First-principles data

Compound & System & Method & Remark & Result \\
\hline
perovskite SrTiO$_3$ with 2 Ti replaced by Hf in a supercell of 8 formula units & one quasi-random cell, stress-free, space group Cc & PBEsol & not checked against measurements; functionals give different space groups & lowest zone-center optical phonon frequency of the 40-atom cell without LO-TO splitting 42 1/cm; ω$_{max}$(Γ) (optical modes, 40-atom cell, no LO-TO splitting) 844 1/cm \\
dysprosium-doped AlN, rocksalt phase, doping level 33.3% of cation sites & stress-free, one quasi-random Al32Dy16N48 cell & PBEsol & the same calculation in r2SCAN+rVV10 missed its lab check & relative energy with respect to the wurtzite phase 244.3 meV per formula unit \\
CH$_2$ adsorbed on Ru/Si-terminated CsCl-type RuSi(110) & - & RPBE//rev-vdW-DF2 & the same calculation in rev-vdW-DF2 missed its lab check & ΔE$_{form}$ (ref. CH$_4$(g) and H$_2$(g)) 1.83 eV \\
Si & complex of Te at a substitutional site and a vacancy, net spin 1 μB at charge +1 and 2 μB at charge 0 & DD-r2SCAN + one-dimensional multiphonon theory with HSE06 coupling & the spin is unsure; the carrier changes its orbital on the way; from an extrapolated curve; other routes probably dominate; such values missed their lab check badly, and real capture can be far faster & direct multiphonon electron capture cross-section at 300 K, charge state +1 4.3e-19 cm² \\